Computed values

1. Ga on Al's site near the interface of amorphous Al2O3 on amorphous In3GaZn2O8, 0.6 Å into the amorphous Al2O3 from interface 2, at a site bonded to 5 O: TASK (remark: one site in one model; shallow levels aren't counted) q for E_VBM ≤ EF ≤ E_CBM in a-In3GaZn2O8 0.00 e
2. Ti substituting for In near the a-HfO2/a-In3GaZn2O8 interface, 0.9 Å deep in the a-In3GaZn2O8 layer measured from interface 2, bonded to 6 O: r2SCAN (remark: one site in one model; shallow levels aren't counted) q for E_VBM ≤ EF ≤ E_CBM in a-In3GaZn2O8 1 e